DFT results

| formula | symmetry | case | method | remark | result |
|---|---|---|---|---|---|
| the aqueous cleavage of the Si-N bond of SiH-NH at a corner of the cage Si4(NH)6, whose other corners bear H (a cluster model of silicon nitride) by water (helped by H3PO4) | - | 3 further explicit waters, etchant at 1 mol/L, associative path | PBE0-D3(BJ)/SMD//B3LYP-D4 | this method missed its lab check; rough, as its top isn't a saddle; ωB97M-V's Si-N barriers are far below those from measured etch rates | Gibbs energy of activation at 25 °C taken as the largest increase from the reactants or any preceding minimum 17.8 kJ/mol; log10 of the per-bond transition state theory rate in s⁻¹ at 25 °C in 1 M etchant 9.7 |
| amorphous In-Zn-O with In:Zn = 1:3 | - | O atom (bonded to 1 In and 3 Zn; 3.37 Å from the defect) at interstitial H (charge +1; as a hydroxyl; nearest metals Zn at 2.1 Å, Zn at 2.4 Å, In at 2.6 Å, In at 2.7 Å and Zn at 2.7 Å) | r2SCAN meta-GGA | not checked against measurements; a learned potential made the glass; includes a lasting rearrangement of the glass; without the cell's charged background, about 0.2 eV higher per unit of positive charge; with the core hole its sign may differ | initial-state O 1s core-level binding energy shift relative to the O average in the defect-free film 0.33 eV; initial-state O 1s core-level binding energy shift relative to the same atom in the defect-free structure 0.47 eV |
| α-trisilicon tetranitride | - | cadmium at the silicon position, at the 6c position, 4 × N at ⟨d⟩ = 1.73 Å | r2SCAN meta-GGA | the spin is unsure | N_unpaired (q = 0) 2; N_unpaired (q = -1) 1; N_unpaired (q = -2) 0.0; Cd local moment for q = 0 (PAW sphere) 0.05 μB |
| absorbed moisture (a single H2O, molecular or as two -OH groups) in low-density amorphous InGaZnO4 at 5.24 g/cc | - | at a site beside a void where it rests at charge 0 as two hydroxyls, with O bonded to Zn at 2.11 Å, In at 2.19 Å, Zn at 2.23 Å, and O bonded to Zn at 1.95 Å, Zn at 1.95 Å | HISS | a learned potential made the glass; not checked against measurements, and a related check on crystals missed; one site in one model | reaction energy for dissociation of the molecule into two hydroxyls -0.26 eV |
| alpha-quartz SiO2 | P3221 | interstitial Cu, charge +2, spin 1/2, about C1 symmetry, nucleus: O with 2 Si at 1.63 to 1.66 Å, 2.44 Å from the atom with the most spin | DD-PBE0 on HSE06 geometries | - | ¹⁷O Fermi contact term -7.75 MHz; ¹⁷O dipolar hyperfine coupling T (A∥ = a_iso + 2T) -1.99 MHz; ¹⁷O quadrupole coupling constant -4.89 MHz; net spin within the atom's Voronoi cell 0.007 electrons |
| gaseous RuMeF | - | name: fluoro(methyl)ruthenium | CCSD(T)//ωB97X-D3(BJ) | not checked against measurements; spin-contaminated | vertical ionization potential 9.48 eV |
| reaction Mo(EtCp)2* + H* → Mo(EtCp)* + EtCpH* on Mo(110) | - | EtCpH: 1-ethylcyclopentadiene | rev-vdW-DF2 | this method puts whole depositions too far uphill | ΔrE for separately adsorbed species 0.71 eV |
| attack by the O atom of aqueous NH2OH on SnO2 (modeled by the Sn(OH)3-OSn(OH)3 cluster) with rupture of the Sn–O bond | - | microsolvated by 3 extra waters, 1 mol/L etchant, metal binds the entering ligand first | LC-ωPBE-D3(BJ)/SMD//B3LYP-D4 | this method missed its lab check; the metal has fewer neighbors than in many solids, so may react far more easily than its film; the metal may hold too few waters; ωB97M-V's barriers on metals are below measured ones; forms with a further bridge, which can be much lower, were left out | Gibbs energy of activation at 25 °C taken as the largest increase from the reactants or any preceding minimum 49.8 kJ/mol; log10 of the per-bond transition state theory rate in s⁻¹ at 25 °C in 1 M etchant 4.1 |
| Ti(NH)Br4(a) → TiBr4(a) + NH(a), TiN(100), N/Ti termination | - | - | rev-vdW-DF2 | - | stretched Ti-N bond length in the TS geometry (bond breaking) 3.02 angstrom; magnitude of the imaginary frequency at the transition state in the rigid-slab approximation 210 cm-1; net QTAIM charge on the adsorbate in the transition state -1.46 e; ZPVE correction to the forward barrier height -0.03 eV |
| isolated neutral Ar–Pd atom pair | - | lowest-lying state found, unrestricted orbitals | scalar-relativistic r2SCAN | - | ⟨S²⟩ at 2 Å 0.00; ⟨S²⟩ at 2.2 Å 0.00; ⟨S²⟩ at 2.4 Å 0.00 |
| monoclinic HfO2 | P21/c | Co on Hf's site, net spin 5 μB at charge 0 and 4 μB at charge -1 | HISS | the same atoms are lower as another defect; such values missed their lab check | FWHM at 0 K of the luminescence from electron capture by a centre of charge 0 0.55 eV |
| Mo_i in amorphous Si4O5N2 | - | defect charge 0, ensemble average over cells | PBEsol on r2SCAN geometries | not checked against measurements; a learned potential made the glass; a lower path may be missing | migration barrier over 10 Å from the lowest-energy site 3.68 eV |
| 2-atom Cu cluster on bare β-Mo2N(001) | - | best structure from the search, no reaction with the substrate | r2SCAN+rVV10 | this method missed its lab check; the slab's magnetism may be an artefact | binding energy per atom relative to isolated adatoms (positive = bound) -0.19 eV; E_(N−1) + E1 − EN (adsorbed clusters and isolated adatom) -0.39 eV; energy per atom relative to the bulk metal 0.79 eV; Eb = (E_slab + n E_atom − E_cluster/slab)/n 3.34 eV |
| 3-layer stack of InSe in AbbA BaaB AbbA stacking | - | sites labeled bottom to top, uppercase for anions and lowercase for cations | r2SCAN+rVV10 | - | separation of the closest atomic planes of layers 1 and 2 (numbered bottom to top) 3.163 angstrom; separation of the closest atomic planes of layers 2 and 3 (numbered bottom to top) 3.163 angstrom |
| an isolated pair of neutral Li and Cu atoms | - | lowest electronic state found, classical scattering by the repulsive part of the potential, by centre-of-mass energy | scalar-relativistic MP2 | not checked against measurements | momentum-transport cross section for collisions at 100 eV 1.49 Å²; momentum-transport cross section for collisions at 300 eV 0.759 Å²; momentum-transport cross section for collisions at 1000 eV 0.307 Å²; momentum-transport cross section for collisions at 3000 eV 0.119 Å² |
| gaseous MoOCl4⁻ | - | doublet, anion of: tetrachlorooxomolybdenum | ωB97X-D3(BJ) | - | Mo–O distance 1.636 angstrom; Mo–Cl interatomic distance (central atom to ligand) 2.346 angstrom; smallest Cl–Mo–Cl bond angle 86 °; θ_max(Cl–Mo–Cl) 149 °; smallest angle subtended at molybdenum by its chlorine and oxygen neighbours 105 °; θ_max(Cl–Mo–O) 106 ° |